DFT-LDA run on wurtzite Al0.67Sc0.33N co-doped with Mg (2.08% of cation sites) and Hf (2.08% of cation sites), fully relaxed, single Al30Sc16HfMgN48 SQS finished: clamped static relative permittivity perpendicular to the c axis = 9.88, static dielectric constant parallel to c at constant strain, ε∥^S = 14.34
DD-PBE0 on HSE06 geometries run on alpha-quartz SiO2 (space group P3221), Re on Si's site, charge -1, spin 2, about C2 symmetry, nucleus: Si with 4 O at 1.58 to 1.63 Å, 3.18 Å from the atom with the most spin, mean of 2 alike (remark: the ground state is unsure) finished: atomic spin population (Voronoi partitioning) = 0.009 electrons
DD-r2SCAN run on monoclinic HfO2, point defect Hf_i, total magnetic moment 0 μB for q = 0 and 1 μB for q = -1 finished: configuration-coordinate difference ΔQ between the q = 0 and q = -1 equilibrium geometries = 5.78 amu^½ Å, maximum displacement of any atom between the q = 0 and q = -1 geometries = 0.35 Å
LAK on r2SCAN geometries run on InGaZnO4 (R3m) with Ti on 25% of the Zn sites (3.1×10²¹ cm⁻³), crystal with Ga and Zn in separate layers, periodic array of neutral dopants, at the undoped r2SCAN lattice, no spin-orbit coupling (remark: not checked against measurements; dopant states pin the Fermi level, so the carrier count is an estimate) finished: Ω_cell × rms electron–dopant matrix element Mkk′ for k and k′ 1.12 Å⁻¹ apart at 2.69 eV from the band edge = 8 eV Å³
B2GP-PLYP-D3(BJ)//ωB97X-D3(BJ) run on gas-phase SiH3⁺ formation via e⁻ + PH(SiH3) → PH + SiH3⁺ + 2e⁻ (remark: not checked against measurements) finished: thermochemical onset at 0 K = 10.79 eV
r2SCAN+rVV10 run on initially bare Si0.5Ge0.5(100), with buckled dimers (p(2×2)), after adsorbing 1.6 HF per nm², 1.23 nm² slab cell (remark: one random arrangement of the alloy) finished: ⟨q_Bader⟩, added F, CN_Si = 1 = -0.89 e, d(F-Si), mean for added F bonded to 1 Si = 1.613 Å
ωB97M-V/SMD//B3LYP-D4 run on the aqueous cleavage of the Ge-Si bond of Ge(SiH3)(OH)2-SiH3 (a cluster model of SiGe) by F⁻, 1 further explicit water, etchant at 1 mol/L, an alternative to the lowest path found, associative path (remark: this method missed its lab check; with so few waters the separated reactants lie too high, so the etchant seems too reactive; ωB97M-V's barriers for Ge and SiGe are far above those from measured etch rates) finished: Gibbs free energy barrier at 25 °C (largest rise from the reactants or any preceding minimum) = 100.1 kJ/mol
rev-vdW-DF2 run on (CH3)2NNH2* dissociation into N(CH3)2* and NH2* on N-precovered Rh(111) (6.0 N/nm²), slab cell with a surface area of 1.01 nm² (remark: the layer has a lower arrangement that the search missed; the layer rearranges into a higher form than its reference, and a lower one may exist) finished: length of the breaking N-N bond at the TS = 3.03 Å, magnitude of the TS imaginary frequency with the slab atoms held fixed = 117 cm-1, net Bader charge of the adsorbate at the transition state = -0.16 e, zero-point energy correction to the forward activation energy = -0.19 eV
DFT (PBEsol) run on wurtzite AlN with Hf on 12.5% of the cation sites and compensating vacancies on 4.17% of the cation sites, stress-free, one quasi-random Al40Hf6N48 cell, single domain (remark: not checked against measurements) finished: e33 = 2.58 C/m², e31 = -0.62 C/m², e15 = -0.26 C/m², effective thin-film piezoelectric coefficient e31,f = -1.85 C/m²
scalar-relativistic r2SCAN run on an isolated pair of neutral Xe and Ir atoms, lowest electronic state found, positive if the Ir end is positive finished: dipole moment at R = 2.6 Å = -2.69 D, dipole moment at R = 2.8 Å = -2.33 D
DFT (PBEsol) run on anatase TiO2 supercell of 16 formula units with 4 Ti replaced by Al and 2 O vacancies, lowest-energy arrangement identified, zero stress, space group P-1, ideal anatase cell setting with a ≤ b (remark: the same calculation in PBEsol on the r2SCAN+rVV10 structure missed its lab check; a lower form of the anatase cell exists) finished: optical dielectric constant ε_opt (E ∥ a) = 5.26, ε∞ along b = 5.07, high-frequency dielectric constant along c = 5.18
DFT (PBEsol) run on magnesium-doped Hf0.5Zr0.5O2 in the polar Pca2_1 phase, Mg on 3.12% of cation sites with compensating V_O on 1.56% of O sites, uniform switching with polar-spacer interchange, (111) film, ε_biax = +2%, one quasirandom Zr16Hf15MgO63 cell (remark: not checked against measurements) finished: energy of the switched state referenced to the as-built state, dopants staying on the same sites = 12.4 meV per formula unit, Ps = ΔP/2 along the c axis = 45.7 μC/cm²
PBEsol on rescaled r2SCAN geometries run on Pd2Si (space group P-62m), unsupported Ø 0.47 nm nanowire with [2-1-10] axial orientation, made, 8-atom Pd5Si3 repeat unit, axial transport at 300 K (remark: not checked against measurements; partly reconstructed from the ideal cut; functionals differ widely on its moments; another spin state competes) finished: ballistic Landauer conductance at μ − EF = -0.2 eV = 1.18 G₀, ballistic Landauer conductance at μ − EF = -0.1 eV = 1.51 G₀, ballistic Landauer conductance at μ − EF = +0.1 eV = 1.49 G₀, ballistic Landauer conductance at μ − EF = +0.2 eV = 1.02 G₀
optB88-vdW//rev-vdW-DF2 run on molybdenum (321) surface with adsorbed CH3O, slab cell with a surface area of 1.11 nm² finished: mean formation energy per adsorbate at 0.9 per nm², referenced to CH4(g), H2O(g) and H2(g) = -0.92 eV, mean formation energy per adsorbate at 3.6 per nm², referenced to CH4(g), H2O(g) and H2(g) = -0.91 eV, mean formation energy per adsorbate at 5.4 per nm², referenced to CH4(g), H2O(g) and H2(g) = -0.87 eV, mean formation energy per adsorbate at 8.1 per nm², referenced to CH4(g), H2O(g) and H2(g) = -0.67 eV, mean formation energy per adsorbate at 9.0 per nm², referenced to CH4(g), H2O(g) and H2(g) = -0.56 eV, mean formation energy per adsorbate at 10.8 per nm², referenced to CH4(g), H2O(g) and H2(g) = -0.29 eV
DD-RSH-CAM run on HfSiO4 (space group I41/amd), Mo on Si's site finished: minimum Mo–O interatomic distance in charge state +2 = 1.72 Å, molybdenum displacement from the lattice site in the +2 charge state = 0.00 Å, minimum Mo–O interatomic distance in charge state +1 = 1.77 Å, molybdenum displacement from the lattice site in the +1 charge state = 0.00 Å, minimum Mo–O interatomic distance in charge state 0 = 1.84 Å, molybdenum displacement from the lattice site in the 0 charge state = 0.00 Å
HSE06 on r2SCAN+rVV10 geometries run on monoclinic (P21/c) Hf0.5Zr0.5O2 with V on 12.5% of cation sites and N on 6.25% of anion sites, fully relaxed, single Hf14Zr14V4O60N4 SQS (remark: not checked against measurements) finished: E_HOMO − E_HOMO(polar Pca2_1 phase), anion-aligned = 0.00 eV, conduction-band offset relative to the polar Pca21 phase (anion-aligned) = -0.05 eV
HSE06 hybrid DFT run on HfO2/Si(001) interface, O atom (bonded to 3 Hf at 2.03 to 2.11 Å; 2.6 Å from the defect's centre; 5.2 Å into the amorphous HfO2 from the interface) at an O vacancy (charge 0; 4.2 Å into the amorphous HfO2 from the interface) in a stack (remark: one small model of the interface) finished: ground-state intrinsic atomic orbital charge q_IAO of O = -0.73 e
r2SCAN+rVV10 with HSE06 band edges run on wurtzite CdS (space group P63mc), point defect Ru_i, growth conditions chosen to minimise the dopant's formation energy, Ru chemical potential 0 eV referenced to the element (remark: a lower state may be missing; an unsure finite-size correction; not checked against measurements) finished: defect formation energy ΔHD,q (q = +3, EF = EV) = 0.81 eV
r2SCAN meta-GGA run on wurtzite GaN, Be_Ga–H_i center, charge 0, C3v symmetry, local vibrational mode: the highest of 5, mainly a stretch of N-H finished: anharmonic fundamental wavenumber without mode coupling = 3426 cm-1, first overtone ν02 (anharmonic) = 6732 cm-1, anharmonic fundamental ν01 after H → D isotopic substitution = 2520 cm-1, ν(H)/ν(D) (anharmonic) = 1.360, relative frequency shift due to anharmonicity Δν_anh/ν_harm = -3.6 %
PBEsol ΔSCF on r2SCAN+rVV10 geometries run on bare Cu(111) slab, Hf atom (bonded to 4 Br, and to 3 Cu of the surface) of intact adsorbed HfBr4, surface coverage 1.14 nm⁻² (remark: not checked against measurements; less sure for a transition metal in a compound) finished: ΔEB(Hf 4f7/2) relative to Hf bound to 4 Br in HfBr4(g), with the adsorbate-free work function φ added to the Fermi-referenced EB = -2.86 eV
DD-PBE0 run on N_O in a-InGaZnO4, 3-fold O site, pre-defect bonds to In of 2.05/2.06/2.12 Å (remark: a learned potential made the glass; not checked against measurements, and a related check on crystals missed; a single hole may be bound too weakly; one site in one model) finished: trap depth Ec − Et (0/-1) = 0.97 eV, trap level Et − Ev (0/-1) = 2.38 eV
harmonic transition-state theory on r2SCAN+rVV10//rev-vdW-DF2 run on the reaction Ir(MeCp)(chd)* → Ir(cyclo[CH2CHCHCHCHCH])(MeCp)* + H* on Ir(111) precovered with 5.0 O per nm², 1.61 nm² cell, chd: 1,3-cyclohexadiene (remark: the same calculation in rev-vdW-DF2 missed its lab check on clean surfaces' barriers; any barrier to entering the layer is left out; may be too fast, as any rise to the separated fragments isn't counted) finished: log₁₀ of the reaction probability per gas-surface collision at 300 °C, without blocking by the layer = 0.0
r2SCAN+rVV10 run on polar o-HfO2 co-doped on the cation sublattice with La (6.25%) and W (3.12%), fully relaxed at zero stress, one Hf29La2WO64 special quasirandom structure, uniform switching path that exchanges the polar and spacer layers (remark: not checked against measurements; another path to the same state is lower) finished: ferroelectric switching barrier = 74.6 meV per formula unit
scalar-relativistic PBE0 run on pair of neutral Sc and Mo atoms in vacuum, spin-polarized (unrestricted), lowest state found (remark: unlike r2SCAN's) finished: N↑ − N↓ at 1.6 Å separation = 3
ωB97M-V/C-PCM//B3LYP-D4 run on cleavage of the Ge–Ge bond in Ge(GeH3)2F-GeH3 (Ge cluster model) by F⁻ in aqueous solution, associative pathway, 3 additional explicit waters, etchant concentration 1 mol/L (remark: this method missed its lab check) finished: complexation free energy at 25 °C (reactant complex minus separated reactants) = 43.7 kJ/mol, free-energy difference at 25 °C (first intermediate, an adduct, minus separated reactants) = 12.1 kJ/mol, ΔG of the second intermediate vs. separated reactants (bond broken, new group bound to the center, 25 °C) = 103.4 kJ/mol, free energy of the H-transfer transition state TS3 relative to the isolated reactants at 25 °C = 115.2 kJ/mol, Gibbs free energy of the product complex relative to the separated reactants at 25 °C = 12.5 kJ/mol
DFT-LDA run on In-doped wurtzite Al0.67Sc0.33N with In on 16.7% of cation sites, 0 GPa, one Al24Sc16In8N48 quasirandom supercell, spatially uniform +P to −P switching through P6_3/mmc (remark: not checked against measurements) finished: ferroelectric switching barrier = 89.4 meV per formula unit, energy of the switched state referenced to the as-built state, dopants staying on the same sites = 2.9 meV per formula unit, Ps = ΔP/2 along the c axis = 109.6 μC/cm²
PBE0-D3(BJ)//ωB97X-D3(BJ) run on Rh(CO)⁺ + PF3 + 2e⁻ channel in electron ionization of gas-phase Rh(CO)(PF3) (remark: not checked against measurements) finished: thermochemical onset at 0 K = 9.41 eV
r2SCAN meta-GGA run on ZnSe (space group F-43m), extrinsic (extra-plane) stacking fault on (111) (remark: not checked against measurements) finished: planar fault energy = 18.6 mJ/m², unrelaxed fault energy = 19.0 mJ/m²
PBEsol ΔSCF on r2SCAN+rVV10 geometries run on clean NiAl(110) slab, C atom (bonded to 3 H and Al) of intact adsorbed AlMeCl2, surface coverage 1.08 nm⁻² (remark: its lab check passed, but had no case like this) finished: EB(C 1s) (EF = 0, calibrated to one experimental line) = 283.19 eV
r2SCAN+rVV10 run on amorphous Si3N4, surface groups: 4.3 NH2/nm² + 4.3 NH/nm², reaction Co(CO)3(NO) → Co(CO)2(NO)* + CO, in-plane cell area 1.16 nm² (remark: one patch of a glass that a learned potential made; the slab has a lower form) finished: Bader net atomic charge of the reacting N at the saddle point = -1.55 e, Bader net atomic charge of the reacting Co at the saddle point = 0.83 e, Bader net atomic charge of the reacting C at the saddle point = 1.11 e
DFT-LDA run on SrTiO3 with the perovskite structure, (110) film clamped to the lattice of SrNbO3, space group Cc, pseudocubic axes a ≤ b (remark: not checked against measurements; its symmetry isn't settled; omits the quantum motion that keeps real SrTiO3 non-polar) finished: average polar shift of Ti in the a direction = 0.067 Å, mean Ti polar displacement ⟨ub⟩ = 0.067 Å, mean polar off-centring of titanium along the c axis = 0.123 Å
HISS run on N on O's site in amorphous Ga2O3, mean over sites (remark: a learned potential made the glass; not checked against measurements, and a related check on crystals missed; a single hole may be bound too weakly) finished: effective Hubbard correlation energy U of the defect = 0.33 eV